Relaxed structures from a DFT study of the aqueous equilibrium [NbO(C2H3O2)(OH)2(H2O)2] + C2H4O2 ⇌ [NbO(C2H3O2)(C2H4O2)(OH)2(H2O)] + H2O; ligand, in any protonation state: acetate

They can include metastable forms and fragments. Learned potentials proposed many of the starting structures.

A dissolved species (4 C, 11 H, 1 Nb and 8 O atoms, singlet), relaxed in B3LYP-D4 in a continuum of water:
24
pbc="F F F"
Nb 1.105 -0.05 1.146
O 1.585 -0.693 -0.701
C 1.282 -1.59 -1.604
C 2.076 -1.512 -2.874
O 0.399 -2.438 -1.414
H 1.764 -2.291 -3.58
H 1.942 -0.516 -3.323
H 3.146 -1.622 -2.637
O -0.615 1.037 0.245
C -1.782 1.419 0.611
C -2.676 2.008 -0.447
O -2.183 1.312 1.8
H -3.636 2.33 -0.028
H -2.845 1.254 -1.232
H -2.166 2.862 -0.92
O 2.183 -0.986 2.122
O -0.108 0.374 2.849
O -0.377 -1.729 0.979
O 2.046 1.621 1.111
H -1.313 -1.48 1.05
H 1.666 2.387 0.649
H -1.043 0.738 2.571
H -0.198 -0.286 3.556
H -0.252 -2.146 0.073

A dissolved species (4 C, 11 H, 1 Nb and 8 O atoms, singlet), relaxed in B3LYP-D4 in a continuum of water:
24
pbc="F F F"
Nb -1.655 0.577 -0.739
O 1.553 -1.579 0.473
C 0.314 -1.835 0.822
C 0.117 -3.167 1.474
O -0.615 -1.049 0.618
H 0.24 -3.947 0.704
H -0.886 -3.237 1.908
H 0.889 -3.334 2.239
O -0.027 1.749 -0.089
C 1.258 1.762 -0.063
C 1.904 2.925 0.635
O 1.949 0.846 -0.574
H 1.416 3.865 0.341
H 2.979 2.963 0.427
H 1.749 2.798 1.72
O -2.296 1.777 -1.801
O -0.01 -0.063 -2.17
O -2.512 -1.029 -1.421
O -2.643 0.876 0.896
H 1.651 -0.677 0.05
H -0.009 -1.008 -2.393
H 0.878 0.143 -1.785
H -3.003 -0.991 -2.257
H -3.24 1.635 0.987

A dissolved species (4 C, 9 H, 1 Nb and 7 O atoms, singlet), relaxed in B3LYP-D4 in a continuum of water:
21
pbc="F F F"
Nb -0.604 0.278 -0.245
O -1.939 -0.019 1.47
C -1.036 -0.54 2.215
C -1.34 -1.026 3.588
O 0.115 -0.633 1.688
H -0.417 -1.185 4.159
H -2.003 -0.315 4.101
H -1.88 -1.984 3.498
O 0.138 0.827 -2.227
C 1.33 0.422 -1.988
C 2.406 0.49 -3.011
O 1.509 -0.058 -0.825
H 2.233 -0.319 -3.74
H 3.391 0.355 -2.548
H 2.35 1.446 -3.55
O -0.755 -1.561 -0.741
O -2.221 0.975 -0.971
O 0.139 1.856 0.534
H -0.133 -2.282 -0.555
H -2.252 1.321 -1.878
H 0.97 1.95 1.026

A dissolved species (4 C, 9 H, 1 Nb and 7 O atoms, singlet), relaxed in B3LYP-D4 in a continuum of water:
21
pbc="F F F"
Nb -1.597 0.201 1.1
O 0.049 1.708 1.254
C 0.065 1.897 -0.005
C 1.04 2.807 -0.666
O -0.787 1.221 -0.677
H 0.581 3.288 -1.541
H 1.883 2.189 -1.02
H 1.421 3.552 0.043
O 0.411 -1.078 0.739
C 1.011 -1.654 -0.169
C 0.551 -1.723 -1.587
O 2.141 -2.297 0.075
H 0.103 -0.764 -1.874
H -0.234 -2.495 -1.645
H 1.372 -1.998 -2.259
O -2.939 1.251 1.375
O -1.276 -0.43 2.896
O -2.362 -1.235 0.067
H -3.295 -1.209 -0.2
H 2.366 -2.237 1.024
H -0.506 -0.996 3.07

A dissolved species with 12 outer waters (4 C, 35 H, 1 Nb and 20 O atoms, singlet), relaxed in B3LYP-D4 in a continuum of water:
60
pbc="F F F"
Nb -0.248 0.944 -0.718
O 2.474 -1.352 1.083
C 1.184 -1.545 1.233
C 0.822 -2.783 1.988
O 0.331 -0.781 0.777
H 0.649 -3.583 1.25
H -0.111 -2.623 2.541
H 1.633 -3.093 2.658
O 1.354 1.949 0.24
C 2.628 1.909 0.375
C 3.28 3.125 0.97
O 3.308 0.916 0.013
H 3.246 3.934 0.222
H 4.323 2.924 1.242
H 2.709 3.464 1.846
O -0.531 2.274 -1.801
O 1.449 0.04 -1.805
O -1.276 -0.444 -1.554
O -1.394 1.366 0.8
H 2.697 -0.509 0.583
H 1.43 -0.972 -1.889
H 2.302 0.263 -1.367
H -1.574 -0.468 -2.506
H -1.799 2.277 0.861
O -2.254 3.888 1.05
H -1.541 4.165 1.68
H -3.081 3.981 1.546
O -2.85 -0.661 1.971
H -3.774 -0.374 1.936
H -2.34 0.059 1.529
O 1.437 -2.565 -1.977
H 0.623 -2.873 -1.521
H 1.299 -2.835 -2.917
O -1.801 -3.493 -3.683
H -2.464 -4.17 -3.885
H -1.685 -3.492 -2.696
O 2.607 0.714 3.61
H 1.691 0.988 3.382
H 2.872 0.119 2.893
O 0.801 -3.299 -4.564
H -0.147 -3.475 -4.354
H 1.165 -4.155 -4.834
O -2.623 -3.307 1.244
H -2.68 -2.354 1.501
H -2.139 -3.73 1.969
O -0.122 4.344 2.71
H -0.287 4.839 3.527
H -0.022 3.404 2.992
O -1.173 -3.089 -1.088
H -1.241 -2.104 -1.177
H -1.659 -3.287 -0.252
O 0.007 1.614 3.173
H -0.568 1.304 3.889
H -0.479 1.402 2.34
O 0.519 4.841 -1.331
H 0.136 3.956 -1.513
H -0.079 5.459 -1.776
O -2.031 -0.78 -4.091
H -2.941 -0.501 -4.273
H -2.063 -1.766 -4.051

A dissolved species with 12 outer waters (4 C, 35 H, 1 Nb and 20 O atoms, singlet), relaxed in B3LYP-D4 in a continuum of water:
60
pbc="F F F"
Nb -0.309 0.282 1.043
O 2.067 -1.973 3.266
C 0.769 -2.137 3.233
C 0.28 -3.371 3.923
O 0.002 -1.331 2.695
H 0.861 -4.241 3.583
H -0.788 -3.522 3.733
H 0.456 -3.259 5.005
O 1.12 1.346 2.158
C 2.355 1.332 2.521
C 2.915 2.64 3.007
O 3.061 0.299 2.475
H 2.814 3.394 2.212
H 3.967 2.539 3.299
H 2.32 2.989 3.865
O -0.404 1.489 -0.236
O 1.563 -0.591 0.281
O -1.106 -1.23 0.135
O -1.705 0.822 2.211
H 2.37 -1.09 2.872
H 1.636 -1.201 -0.522
H 2.409 -0.516 0.753
H -1.106 -1.256 -0.857
H -2.1 1.741 2.259
O -0.731 0.854 -3.969
H -1.465 1.206 -3.417
H 0.071 1.213 -3.53
O -2.625 3.321 2.329
H -3.573 3.393 2.139
H -2.17 3.706 1.533
O -0.911 -1.546 -2.575
H 0.017 -1.841 -2.41
H -0.819 -0.719 -3.108
O 1.383 1.723 -2.341
H 0.809 1.658 -1.541
H 1.657 2.651 -2.39
O -0.329 -3.858 0.532
H -1.1 -4.376 0.258
H -0.604 -2.915 0.426
O -3.348 4.151 -1.746
H -3.235 3.177 -1.874
H -4.204 4.251 -1.302
O -1.266 4.144 0.121
H -1.985 4.239 -0.547
H -0.889 3.255 -0.054
O 1.992 -4.527 -0.777
H 1.817 -5.289 -1.348
H 1.136 -4.35 -0.31
O 1.676 -2.058 -1.848
H 1.971 -2.975 -1.63
H 2.345 -1.6 -2.41
O -3.675 -1.023 -2.124
H -3.969 -1.362 -1.264
H -2.794 -1.426 -2.259
O -2.609 1.547 -2.015
H -1.898 1.485 -1.341
H -3.079 0.68 -1.982
O 3.2 -0.224 -3.149
H 3.176 -0.212 -4.118
H 2.585 0.495 -2.869
